B1 C1 Mo2 in Cmcm, orthorhombic, after r2SCAN structural relaxation, unit cell with c < a < b by HSE06 + Boltzmann transport with a constant mean free path (remark: not checked against measurements; the lattice has imaginary phonons at 295 K in one or more functionals) -> orbital contribution to the transverse MR ratio (3-axis avg., B·λ = 100 T·nm) 1.9 %, orbital contribution to the transverse MR ratio (3-axis avg., B·λ = 1000 T·nm) 44 %, orbital magnetoresistance with field parallel to current (average of three axes, B times mean free path = 100 T nm) 0.87 %, orbital magnetoresistance with field parallel to current (average of three axes, B times mean free path = 1000 T nm) 12 %
bare W(110), inhibitor layer of hexanethiol (bound by HexSH → C6H13S* + ½ H2), 1.48 nm² cell by r2SCAN+rVV10 (remark: this method missed its lab check on layers' densities and losses) -> reaction energy per added molecule from 0 to 0.7 per nm² -3.06 eV, reaction energy per added molecule from 0.7 to 1.3 per nm² -3.18 eV, reaction energy per added molecule from 1.3 to 2 per nm² -3.04 eV, reaction energy per added molecule from 2 to 2.7 per nm² -2.98 eV, reaction energy per added molecule from 2.7 to 3.4 per nm² -2.49 eV, reaction energy per added molecule from 3.4 to 4 per nm² -3.14 eV
cyclo[CCHCH₂CHCHCHCH₂CH]_ad + O_ad → cyclo[CCCH₂CHCHCHCH₂CH]_ad + OH_ad on the (111) surface of Rh by harmonic transition-state theory on r2SCAN+rVV10//rev-vdW-DF2 (remark: the same calculation in rev-vdW-DF2 missed its lab check on barriers; the slab's lower magnetic state isn't used) -> base-10 logarithm of the per-site forward rate constant in s⁻¹ at 200 °C and unit coverages -0.6, base-10 logarithm of the per-site forward rate constant in s⁻¹ at 300 °C and unit coverages 1.9, base-10 logarithm of the per-site forward rate constant in s⁻¹ at 400 °C and unit coverages 3.6, log10 of the reverse reaction rate per site in s⁻¹ at unit coverages and 300 °C 2.6
bare (010) surface of α-MoO₃, ligand transfer O* + BBr3 → O-BBr2* + Br*, which hands Br to a top Mo atom (originally bonded to 6 O), 1.29 nm² surface cell by rev-vdW-DF2//r2SCAN+rVV10 (remark: not checked against measurements; a higher saddle may lie on the way; the saddle covers only part of the step; the slab may be too thin) -> energy barrier for the back reaction 0.19 eV
B-Ta2O5 in C2/c, interstitial Mo by r2SCAN with HSE06 band edges (remark: a lower state may be missing; less sure for a partly filled d or f shell; a charge may not be stable; the host's gap is unsure) -> (+3/+2) triple donor level above the valence band 3.29 eV, (+3/+2) triple donor level below the conduction band 1.45 eV, (+2/+1) double donor level above the valence band 3.35 eV, (+2/+1) double donor level below the conduction band 1.39 eV
B₂H₆/Ge(100)-(2×1)-Cl (one Cl bonded to each dimer atom), molecular adsorbate, areal density 0.78 nm⁻² by HSE06-D3//r2SCAN+rVV10 (remark: not checked against measurements) -> adsorption energy, defined as E(adsorbate/surface) − E(surface) − E(free adsorbate) -0.20 eV
methylated amorphous SiO2 (a model of SiOCH), with 2.8 Si-CH3 and 1.4 OH per nm², carrying the product of O-H* + Ru(dmbd)(CO)3 → O-Ru(CO)3(dmbd·H)*, H2 adsorbed, 1.45 nm² cell by optB88-vdW//r2SCAN+rVV10 (remark: not checked against measurements; one patch of a glass that a learned potential made; the slab may have a lower form) -> energy of molecular adsorption, with negative values meaning bound -0.10 eV
Ga1 N1, Mg_Ga–O_N center, charge 0, atom: O with 3 Ga at 1.99 to 2.00 Å and 1 Mg at 2.05 Å, part of the defect by r2SCAN ΔSCF (remark: such values missed their lab check) -> ΔEB(O 1s) relative to O_N (q = +1) -0.57 eV, O 1s BE shift due to initial-state effects, relative to the O-on-N defect at q = +1 -0.79 eV, core-hole screening contribution to the O 1s binding-energy shift with respect to substitutional O_N with charge +1 0.22 eV
the gas-phase dissociative electron attachment e⁻ + SiMe3(nPr) → SiMe3⁻ + nPr by CCSD(T)//ωB97X-D3(BJ) (remark: not checked against measurements) -> minimum energy thermochemically required for the reaction at 0 K 2.90 eV
Cl on O's site in amorphous InGaZnO4 of low density (4.75 g/cm³), mean over sites by DD-PBE0 (remark: a learned potential made the glass; not checked against measurements; the sites that gave a value needn't be typical) -> reaction energy ΔE for V_O (charge 0) + ½Cl₂ → filled site (charge +1) with EF at the conduction band minimum (negative if favourable) -1.32 eV, reaction energy ΔE for V_O (charge +2) + ½Cl₂ → filled site (charge +1) with EF at the conduction band minimum (negative if favourable) -3.35 eV
missing oxygen atom in amorphous In-Ga-Zn oxide with In, Ga and Zn in the atomic ratio 1:4:1 by DD-PBE0 (remark: a learned potential made the glass; not checked against measurements; some of its traps are shallow in r2SCAN, and may ionise in a larger cell) -> standard deviation of the (+2/0) charge transition level over sites 0.37 eV, transition energy E(+2/0), standard deviation over sites, after any downhill jump in each charge state 0.36 eV, σ[ε(+2/0)] over sites, both charges kept on one site 0.37 eV
O-doped wurtzite GaN with O on 6.25% of anion sites and charge-compensating vacancies on 2.08% of cation sites, stress: 0, cell: Ga₄₇N₄₅O₃, polarization reversal path: lowest found without constraints, formula units switched: 48 by r2SCAN+rVV10 -> volume per cation at the transition state 23.13 Å3, transition-state c/a ratio 1.641, computed E_gap (at the transition state) 1.88 eV
gas-phase dissociative ionization e⁻ + MgH(iPr) → MgH⁺ + iPr + 2 e⁻ by ωB97M-V//ωB97X-D3(BJ) (remark: not checked against measurements) -> minimum energy thermochemically required for the reaction at 0 K 9.07 eV
the reaction Ti(N(CH3)2)2(CH3)Cl* + H* → Ti(N(CH3)2)2Cl* + CH4* on Al-terminated γ-TiAl(110) by rev-vdW-DF2 -> r(Ti···C) of the scissile bond in the transition structure 2.28 Å, r(C···H) of the newly forming bond in the transition structure 1.53 Å, magnitude of the TS imaginary frequency with the slab atoms held fixed 1003 cm^-1, net Bader charge of the adsorbate at the transition state -1.57 e, ZPE difference between transition state and initial state -0.03 eV
CH₂C(CH₂)CHO* + O* -> CH₂C(CH₂)CO* + OH* on Ru (0001) by harmonic transition-state theory on rev-vdW-DF2 (remark: this method missed its lab check on barriers) -> base-10 logarithm of the per-site forward rate constant in s⁻¹ at 200 °C and unit coverages -1.9, base-10 logarithm of the per-site forward rate constant in s⁻¹ at 300 °C and unit coverages 0.8, base-10 logarithm of the per-site forward rate constant in s⁻¹ at 400 °C and unit coverages 2.7, log10 of the reverse reaction rate per site in s⁻¹ at unit coverages and 300 °C 4.7
rock salt AlN with Mg on 2.08% of the cation sites and O on 2.08% of the anion sites, stress-free, one quasi-random Al47MgN47O cell by r²SCAN (remark: not checked against measurements) -> lattice parameter a 4.043 Å
diffusion of the Sc self-interstitial along the Σ11 (113)[1-10] symmetric tilt grain boundary in L12 Al3Sc by r²SCAN (remark: not checked against measurements; a path might leave an antisite behind; may depend on the cell's width) -> Em along [332̄] 2.70 eV
amorphous indium gallium zinc oxide with an atomic ratio of In:Ga:Zn = 2:2:1, O atom (neighbours Ga at 1.84 Å (which has 4 O), Zn at 1.92 Å (4 O), In at 2.20 Å (6 O)), pristine, quenched model 7 by LAK ΔSCF on r2SCAN geometries (remark: not checked against measurements; a learned potential made the glass) -> O 1s BE shift vs. mean O BE of the defect-free film -0.28 eV
a-Ga₂O₃, O atom (bonded to 3 Ga; 3.52 Å from the defect) at interstitial H (charge -1; as a hydroxyl; nearest metals Ga at 2.3 Å, Ga at 2.5 Å, Ga at 2.6 Å, Ga at 2.9 Å and Ga at 3.2 Å) by HSE06 on r2SCAN geometries (remark: such values missed their lab check; a learned potential made the glass; metals trap two of the electrons, and in HSE06 such forms are almost never as stable as charge +1; includes a lasting rearrangement of the glass) -> ¹⁷O C_Q 5.82 MHz
Si in Fd3̄m, cubic, silicon recoil atom, PKA coordinated by 4 Si, 144-atom supercell, 0 K, recoil direction [-1 -0.52 -0.09], 43° from the direction to a bonded neighbor, impact parameter 1.2 Å with the Si atom 3.7 Å ahead by r2SCAN molecular dynamics -> peak kinetic energy of any non-PKA atom (20.6 eV recoil) 5.3 eV, peak kinetic energy of any non-PKA atom (24.8 eV recoil) 8.4 eV, peak kinetic energy of any non-PKA atom (29.7 eV recoil) 12.3 eV, peak kinetic energy of any non-PKA atom (32.6 eV recoil) 14.7 eV, peak kinetic energy of any non-PKA atom (35.7 eV recoil) 17.3 eV
aqueous cleavage of the B-O bond of [B(OH)2(OOH)-OH]⁻ by H2O2 (keeping its O-O bond), 3 further explicit waters, etchant at 1 mol/L, an alternative to the lowest path found, dissociative path by ωB97M-V/SMD//B3LYP-D4 (remark: this method missed its lab check) -> Gibbs free energy barrier at 25 °C (largest rise from the reactants or any preceding minimum) 68.4 kJ mol⁻¹
one Pd atom on substrate-free monolayer 1H-MoS₂ with an isolated O_S point defect in the top S sublayer by rev-vdW-DF2 on r2SCAN+rVV10 geometries (remark: the same calculation in r2SCAN+rVV10 missed its lab check; the top is a crossing of two electronic states) -> energy at the top of the pass-through barrier, relative to the atom far from the sheet 2.99 eV, ETS for penetration vs. adatom on the pristine sheet 5.34 eV
Au4Al in P213, r2SCAN structure by LAK -> specific Sharvin conductance, (001) plane 0.329 ×10¹⁵ S/m², specific Sharvin conductance, (110) plane 0.333 ×10¹⁵ S/m², specific Sharvin conductance, (111) plane 0.336 ×10¹⁵ S/m²
gas-phase dissociative electron attachment e⁻ + TiCl(OMe) → Ti(OMe) + Cl⁻ by CCSD(T)//ωB97X-D3(BJ) (remark: not checked against measurements; a ground state's spin is unsure) -> minimum energy thermochemically required for the reaction at 0 K 1.92 eV
N_O defect in a-In-Ga-Zn-O with a cation ratio of In:Ga:Zn = 5:1:6, on the oxygen site formerly bound to zinc at 1.97 and 2.33 Å and to indium at 2.05 and 2.12 Å by r²SCAN (remark: a learned potential made the glass; not checked against measurements, and a related check on crystals missed; the RPA puts such levels lower in energy; one site in one model) -> (+1/-1) transition level below the conduction band 0.44 eV
a-Si₃N₄ surface bearing 4.3 NH₂ groups and 4.3 NH groups per nm², reaction N-H* + MoOF4 → N-MoOF3* + HF, 1.16 nm² periodic slab, gas held at 10 Pa by transition-state theory on optB88-vdW//r2SCAN+rVV10 (remark: r2SCAN+rVV10 missed its lab check on sticking probabilities; an electron probably moves on adsorption; its edge-sharing tetrahedra may be unusually reactive; one patch of a glass that a learned potential made; the slab has a lower form; with estimated vibrations) -> base-10 logarithm of the per-site net rate in s⁻¹ at 150 °C, assuming no competing reactions 4.0, base-10 logarithm of the per-site net rate in s⁻¹ at 250 °C, assuming no competing reactions 4.2, base-10 logarithm of the per-site net rate in s⁻¹ at 350 °C, assuming no competing reactions 4.2, base-10 logarithm of the per-site net rate in s⁻¹ at 450 °C, assuming no competing reactions 4.1
amorphous indium gallium zinc oxide with an atomic ratio of In:Ga:Zn = 1:3:6, O atom (bonded to 2 Ga and 1 Zn; 3.08 Å from the defect) at an O vacancy holding one H (charge +1; as H on metal; the missing O was bonded to 1 Ga and 3 Zn; nearest metals Ga at 1.7 Å, Zn at 2.1 Å, Zn at 2.4 Å, Zn at 2.8 Å and Zn at 3.3 Å) by HSE06 on r2SCAN geometries (remark: such values missed their lab check; a learned potential made the glass) -> ¹⁷O C_Q 5.55 MHz
H₂ on chlorinated rutile TiO₂(110) (2.6 terminal Cl and 2.6 bridging Cl per nm²), molecular adsorbate, areal density 0.87 nm⁻² by ωB97M-V//r2SCAN+rVV10 (remark: not checked against measurements; depends on the slab's thickness) -> adsorption energy, defined as E(adsorbate/surface) − E(surface) − E(free adsorbate) -0.23 eV
clean (111) facet of Pt, reaction HfCp2Cl2 → Hf(C5H5)2Cl* + Cl* (HfCp2Cl2 = dichlorobis(cyclopentadienyl)hafnium), 1.07 nm² supercell by r2SCAN+rVV10 (remark: this method missed its lab check on barriers; a lower, reacted state exists; its electronic state is in doubt; the saddle covers only part of the step; the saddle may be that of another motion) -> Ea from the adsorbed state 0.25 eV
anatase TiO₂:Sc,Ta (2 Sc and 2 Ta at Ti sites, 8-formula-unit cell), lowest-energy arrangement identified, zero stress, space group P1̄, ideal anatase setting with a ≤ b, monodomain, clamped (constant-strain) response at 0 K by GGA-PBEsol (remark: the same calculation in r2SCAN+rVV10 missed its lab check) -> average total (electronic + ionic) dielectric constant 43.1, εa(0) 54.7, static dielectric constant along b 54.1, static permittivity εc 20.4
Nb in Im-3m, in shear on (123) along [11-1], other stresses relaxed by RPBE (remark: the same calculation in r2SCAN missed its lab check) -> ideal shear strength τ_max (first peak of true stress vs. strain) 8.68 GPa
bulk Al2O3 in R-3c, etch reaction 1/2 Al2O3(s) + 3 HCl(g) + 2 PMe3(g) → AlCl3(PMe3)2(g) + 1.5 H2O(g) by RPBE//r2SCAN+rVV10 (remark: only r2SCAN+rVV10 has a lab check's verdict) -> energy change of the overall reaction per etched atom -1.07 eV